Simulation summary

HSE gives In$_{6}$P$_{2}$As$_{3}$Sb (space group #25) a theoretical VBM–CBM gap of 0.23 eV.
r²SCAN gives a neutral Nb-on-Ta antisite in TaNbSn (space group I4mm) (27-atom cell, from the pure elements) a defect formation enthalpy ΔH$_{f}$ of -0.25 eV.
MACE-MPA-0 (machine-learned potential) gives MnNi2 (space group I41/amd) a G$_{H}$ of 86.77 GPa, a polycrystalline Young's modulus (Hill) of 220.6 GPa, a stiffness matrix element C11 of 250.2 GPa, a stiffness matrix element C12 of 142.2 GPa, a stiffness matrix element C13 of 118.2 GPa and a stiffness matrix element C33 of 202.3 GPa.
r²SCAN+SOC gives the (110) surface plane of Y$_{2}$HfP$_{3}$ (space group #139) (d$_{slab}$ = 13.6 Å) (remark: doubtful: it includes the strain energy of another functional's geometry) a γ$_{surf}$ of 0.73 J m⁻².
GGA-PBEsol gives Ru3Co2Cu (space group Amm2) a formation energy per atom of 0.19 eV/atom.
HSE gives Ga on the Sb site ($\mathrm{Ga_{Sb}}$) in Zr$_{6}$PtSb$_{2}$ (space group #157) (substitution level 1/12) an energy of substitution of 1.11 eV.
HSE gives cubic SrSnO$_{3}$ (space group #221) a compression modulus of 166 GPa.
r²SCAN gives neutral Ga on the Si site ($\mathrm{Ga_{Si}}$) in Pt$_{2}$GaSi (space group #11) (32-site supercell) an average outward relaxation of the first-neighbor shell around the defect of 0.074 Å and a largest host-atom relaxation distance of 0.115 Å.
r²SCAN-L predicts that a neutral Se vacancy (site 1 of 5) in HfTi4Se5Te5 (space group P3m1) (45-atom cell) has an electronic density of states near the Fermi level (within about 0.4 eV) of 0.533 states/eV per atom.
HISS+SOC gives a sheet of Ga4Se3S (space group C2/m) (1 layer) (remark: doubtful) an ionization potential (IP) of 6.67 eV.
r²SCAN+D3(BJ) gives the (101) surface plane of CsCuF$_{3}$ (space group #127) (d$_{slab}$ = 10.0 Å) a highest spin moment of any atom of 0.770 Bohr magnetons.
PET-OMat-S+D3(BJ) (machine-learned potential) predicts that Ba$_{3}$SrZr$_{2}$S$_{4}$Te$_{4}$ (space group #38) has a cell volume per atom of 30.4 Å³ per atom.
LDA gives the (010) surface of RuPtO4 (space group P21/c) (6.7 Å film) (remark: doubtful: it includes the strain energy of another functional's geometry) a γ$_{surf}$ of 2.07 J m⁻².
HSE gives a neutral Al self-interstitial ($\mathrm{Al_{i}}$) in Ba$_{2}$ZnAl$_{7}$ (space group #115) (40-atom supercell, referenced to the pure elements) (remark: doubtful: it includes the strain energy of another functional's geometry) a defect formation enthalpy ΔH$_{f}$ of 1.49 eV.
GGA-PBEsol predicts that LaCu2O4 (space group I41/a) has a theoretical VBM–CBM gap of 0.00 eV.
HSE predicts that a neutral As vacancy ($\mathrm{V_{As}}$) in Ca$_{2}$AsH (space group #63) (32-site supercell) has a theoretical widest gap in the density of states around E$_{F}$ of 0.450 eV, a theoretical energy separation between the highest filled and lowest empty states of 0.321 eV, a total spin moment per cell of 1 Bohr magnetons and a highest spin moment of any atom of 0.039 Bohr magnetons.